DFT results

[GGA-PBE] BiSbSe2Te (R3m), sheet, 2 layers: ionisation energy = 5.29 eV